First-principles data

[DFT (LDA)] CH3F (space group P21/c), at 2 GPa (remark: doubtful: the cells may differ in a second way, such as a distortion that only some of them made, so their differences needn't come from the stated change): mean atomic volume = 7 Å3/atom